Task: estimate the DFT-r2SCAN result for PtP2 [Pa-3] (on the lattice of PtAs2).
Answer: mean nearest-neighbor separation 2.343 Å and average distance from the P site to its 4 nearest neighbors 2.458 Å

Task: estimate the DFT-PBEsol result for SnZrCa2O6 [Pmm2] (lattice fixed to that of Pb2ZrSnO6).
Answer: mean nearest-neighbor separation 2.086 Å and average first-shell bond length around the Ca site 2.486 Å

Q: What does r²SCAN+D3(BJ) give for Zr2HfS3Te3 [Cm] ((001) in-plane biaxial strain of +2.4%, no out-of-plane cell relaxation)?
A: The mean nearest-neighbor separation is 2.661 Å, the minimum first-shell distance around S is 2.497 Å and the maximum distance from S to its first-shell neighbors is 2.632 Å.

Task: estimate the DFT-PBEsol result for a 2D sheet of ordered CdSe0.5Te0.5.
Answer: mean nearest-neighbor separation 2.786 Å, geometric thickness (center to center of the outermost atoms) 3.464 Å, lattice parameter a 3.960 Å and average first-shell bond length around the Cd site 2.809 Å

Task: estimate the DFT-r2SCAN result for V2C [I4/mcm] (on the lattice of V2B).
Answer: mean nearest-neighbor separation 2.238 Å and average distance from the C site to its 10 nearest neighbors 2.245 Å

Q: What does r²SCAN+rVV10 give for Pt2SnHfSe8 [P2/m] ((001) in-plane biaxial strain of +1.5%, no out-of-plane cell relaxation)?
A: The mean nearest-neighbor separation is 2.571 Å, the minimum first-shell distance around Sn is 2.672 Å and the maximum distance from Sn to its first-shell neighbors is 2.717 Å.

Task: estimate the DFT-r2SCAN result for NbLaO4 [I4_1/amd] (lattice fixed to that of LuNbO4).
Answer: mean nearest-neighbor separation 1.882 Å and average distance from the La site to its 8 nearest neighbors 2.388 Å

Q: What does r²SCAN+rVV10 give for MoTiW2Se8 [Pmm2]?
A: The mean nearest-neighbor separation is 2.533 Å, the lattice parameter a is 3.335 Å, the unit-cell edge length b is 12.98 Å, the c-axis lattice parameter is 5.825 Å and the average distance from the Se site to its 3 nearest neighbors is 2.541 Å.

Q: What does DFT-r2SCAN give for K3SbO4 [P-43n] (lattice fixed to that of Ag3SbO4)?
A: The mean nearest-neighbor separation is 2.050 Å and the average distance from the K site to its 4 nearest neighbors is 2.379 Å.

Task: estimate the DFT-PBEsol result for BaSrFe2O6 [P4/mmm] (spins 120° spiral).
Answer: mean nearest-neighbor separation 2.072 Å

Task: estimate the DFT-r2SCAN result for Sn6Se5 [C2/m] (lattice fixed to that of Pb6Se5).
Answer: mean nearest-neighbor separation 2.851 Å and average distance from the Sn site to its 5 nearest neighbors 3.067 Å

Task: estimate the DFT-PBEsol result for Ta4TiCrFe2 [P4/mmm] (on the lattice of Ta4TiNbFe2).
Answer: mean nearest-neighbor separation 2.692 Å and average distance from the Cr site to its 14 nearest neighbors 2.854 Å